First-principles data

Ti3RuPd4 (space group P4/mmm), (110) surface, 11.2 Å film | DFT-PBEsol | surface energy 1.9 J/m2
CsVCl6 (space group F-43m), (110) surface, 17.7 Å film | DFT-r2SCAN | surface energy 0.1 J/m2
Ti2InS (space group R3m), (11-20) surface, 5.0 Å film | DFT-HSE06 (remark: doubtful: it includes the strain energy of another functional's geometry) | surface energy 1.1 J/m2
Pb4SnS4Se (space group Cm), (010) surface, 8.4 Å film | r2SCAN+SOC (remark: doubtful: it includes the strain energy of another functional's geometry) | surface energy 0.2 J/m2
MnPt3Cu (space group Cmcm), (010) surface, 9.2 Å film | DFT-HSE06 (remark: not the ground state; doubtful: it includes the strain energy of another functional's geometry) | surface energy 1.7 J/m2
RbK4F5 (space group C2/m), (100) surface, 11.0 Å film | DFT (LDA) (remark: doubtful: it includes the strain energy of another functional's geometry) | surface energy 0.6 J/m2
L10 VRh, (110) surface, 15.3 Å film | HISS (remark: doubtful: it includes the strain energy of another functional's geometry) | surface energy 2.6 J/m2
CsHgFCl2 (space group P21/m), (010) surface, 11.2 Å film | optB88-vdW (remark: doubtful: it includes the strain energy of another functional's geometry) | surface energy 0.3 J/m2
Na2CrF4 (space group P21/c), (010) surface, 9.4 Å film | SCAN+rVV10 (remark: doubtful: it includes the strain energy of another functional's geometry) | surface energy 0.5 J/m2
MgHf4Zr5 (space group P4/mmm), (110) surface, 8.9 Å film | MACE-MPA-0 (machine-learned potential) | surface energy 1.4 J/m2
Sc5HfZn6 (space group Cmmm), (010) surface, 20.9 Å film | PET-OMat-S (machine-learned potential) | surface energy 1.2 J/m2
Y5InTe4 (space group I4/m), (001) surface, 9.1 Å film | DFT-HSE06 (remark: doubtful: it includes the strain energy of another functional's geometry) | surface energy 0.5 J/m2
BaNi3P2 (space group C2/m), (100) surface, 6.6 Å film | DFT-HSE06 (remark: doubtful: it includes the strain energy of another functional's geometry) | surface energy 0.8 J/m2
Zr2N (space group P-3m1), (10-10) surface, 8.5 Å film | DFT-r2SCAN | surface energy 2.4 J/m2
BaSrZn2Sn2 (space group P-3m1), (11-20) surface, 9.2 Å film | DFT-r2SCAN | surface energy 0.8 J/m2
BaPdCuGa (space group R3m), (11-20) surface, 4.4 Å film | MACE-MPA-0 (machine-learned potential) | surface energy 0.7 J/m2
YTaIr2Sb2 (space group Pmn21), (100) surface, 11.2 Å film | DFT-HSE06 (remark: doubtful: it includes the strain energy of another functional's geometry) | surface energy 1.7 J/m2
TiW2NbO8 (space group Imm2), (010) surface, 10.3 Å film | DFT-r2SCAN | surface energy 1.3 J/m2
AgAl7 (space group R-3m), (11-20) surface, 5.7 Å film | DFT-PBEsol | surface energy 1.1 J/m2
Ti2Ag (space group I4/mmm), (100) surface, 5.8 Å film | r2SCAN+D3(BJ) | surface energy 2.3 J/m2
WVO4 (space group Pmn21), (100) surface, 5.6 Å film | DFT-r2SCAN | surface energy 1.3 J/m2
RhCoPt2 (space group R-3m), (11-20) surface, 5.4 Å film | PET-OMat-S (machine-learned potential) | surface energy 2.2 J/m2
Nb4GaC2P (space group P-6m2), (11-20) surface, 4.8 Å film | DFT-r2SCAN | surface energy 2.5 J/m2
Ca2Ni2Ga3 (space group C2/m), (100) surface, 8.9 Å film | MACE-MPA-0 (machine-learned potential) | surface energy 0.8 J/m2
BaYCuSe3 (space group P21/m), (010) surface, 8.2 Å film | HISS (remark: doubtful: it includes the strain energy of another functional's geometry) | surface energy 0.7 J/m2
Sc2CoSi2 (space group P4/mbm), (100) surface, 15.2 Å film | MACE-MPA-0 (machine-learned potential) | surface energy 1.6 J/m2
Ni2AuCu8 (space group C2/m), (001) surface, 16.5 Å film | DFT-PBEsol | surface energy 2.3 J/m2
Au2Cu13 (space group P-1), (100) surface, 10.7 Å film | BEEF-vdW (remark: doubtful: it includes the strain energy of another functional's geometry) | surface energy 1.4 J/m2
LuTeH (space group P-6m2), (11-20) surface, 9.6 Å film | DFT-HSE06 | surface energy 0.8 J/m2
SrAuIn (space group Pnma), (100) surface, 3.8 Å film | r2SCAN+SOC (remark: doubtful: it includes the strain energy of another functional's geometry) | surface energy 0.8 J/m2
LaAuO (space group P4/nmm), (101) surface, 7.0 Å film | MACE-MPA-0+D3(BJ) (machine-learned potential) | surface energy 1.0 J/m2
VAu (space group P21/m), (010) surface, 8.2 Å film | DFT-HSE06 (remark: doubtful: it includes the strain energy of another functional's geometry) | surface energy 1.2 J/m2